In₃Ga₄P₄As₃ (No. 160), neutral Ga-site vacancy (next to 4 As), 42-atom cell, from the pure elements by PBEsol => formation energy 2.01 eV
SrCa₂Ga₂ (No. 139), (100) face, 12.1 Å film by r2SCAN => average nearest-neighbor distance 2.884 Å, slab thickness between the outermost nuclei 10.55 Å, minimum distance between any two atoms 2.337 Å
LiAgAl₂Se₄ (No. 82), Sn incorporated on the Al sublattice (site 2 of 2), 1 in 8 by DD-PBE0 => computed largest spacing between adjacent energy levels near the Fermi level 1.325 eV, computed E_LUMO − E_HOMO 0.663 eV, cell spin magnetic moment 1 μ_B, largest on-site spin moment 0.168 μ_B
LiLaGe2 (Pnma), (001) surface, 21.5 Å film by AM05 => electronic DOS in a window of about ±0.2 eV centered on the Fermi energy 0.277 states/eV per atom
MgY₃Ir₂ (No. 123), (110) face, 9.8 Å film by r2SCAN+rVV10 => surface energy γ 1.35 J m-2
Ti₂Pd₃In (No. 164), Ni incorporated on the Pd sublattice (next to 1 In, 6 Pd and 7 Ti), 1 in 18 by HSE06 => electronic DOS in a window of about ±0.4 eV centered on the Fermi energy 0.568 states/eV per atom
ZrIn₂Ga (No. 139), neutral Zr on the In site, 36-atom cell, from the pure elements by r2SCAN+D3(BJ)-ATM => formation energy 0.79 eV
Sr₂CaI₆, neutral Ca-site vacancy in a sheet, 45-atom cell, from the pure elements by PBEsol => formation energy 6.74 eV
Ti₃MnPd₄ (No. 123), neutral Mn on the Ti site (8-fold site), 32-atom cell, from the pure elements by PBEsol => formation energy 1.13 eV
TiCoSi (No. 189), Fe incorporated on the Co sublattice, 1 in 9 by r2SCAN => substitution energy E_sub 0.52 eV
Bi₂Sb₂S₃ (No. 166), Pb incorporated on the Sb sublattice, 1 in 8 by HSE06+D3(BJ) => substitution energy E_sub 0.79 eV
In₃VO₄ (No. 44) by r2SCAN0 => computed band gap 2.41 eV
Al₅Ge (No. 65), neutral Ge-site vacancy, 36-atom cell, Ge-rich by PBEsol => formation energy 0.49 eV
Cu₂B₂SSe₃ (No. 5), As incorporated on the S sublattice, 1 in 4 by PBEsol (remark: doubtful: the moment doesn't fit the electron count, so bands are partly filled on this k-mesh) => cell spin magnetic moment 0.661 μ_B, largest on-site spin moment 0.085 μ_B
AcAt₃, thin film exposing the (0001) face, about 12 Å thick, with I for the outermost At by optB86b-vdW => E_vac − E_CBM 3.28 eV
CaAuSb (No. 186), (101̄0) face, 8.1 Å film by HSE06 => computed direct band gap 0.898 eV
Cu3Au-type MnPt₃, Li incorporated on the Pt sublattice, 1 in 24 by HSE06 (remark: doubtful: the cells may be in different spin or electronic states, so their differences needn't come from the stated change) => cell spin magnetic moment 37.85 μ_B
Pu₂Ni₂Sn (No. 127), (100) face, 3.5 Å film by PBEsol+SOC (remark: not the ground state; doubtful: differences from other cells or methods may come from unequal k-meshes, smearings or other settings) => maximum absolute site-resolved orbital moment m_orb 2.932 μ_B
Ba2SiS4 (P21/m), Ga substituting for Si, 1 in 4 by r2SCAN => largest on-site spin moment 0.224 μ_B
Fe₃Co₃Pt₂Ni₂ (No. 99), (110) face, 7.9 Å film by r2SCAN => surface energy γ 2.36 J m-2
germanium disulphide (No. 122), Ir incorporated on the Ge sublattice, 1 in 10 by PBEsol => cell spin magnetic moment 1 μ_B, largest on-site spin moment 0.332 μ_B
PbAt₂ (No. 166), two-dimensional crystal, 3 layers by TASK => computed direct band gap 3.044 eV
CaNi₄Sb₂ (No. 136) by MACE-MPA-0 (machine-learned potential) => C44 50.92 GPa, ν_VRH 0.341, longitudinal wave velocity of the polycrystalline aggregate 4.567 km s⁻¹, polycrystalline transverse sound velocity 2.241 km s⁻¹, ΘD (elastic) 294.8 K
Cd₂HgSe₂Te (No. 156), Sb incorporated on the Te sublattice, 1 in 4 by rSCAN (remark: doubtful: it includes the strain energy of another functional's geometry) => substitution energy E_sub 0.98 eV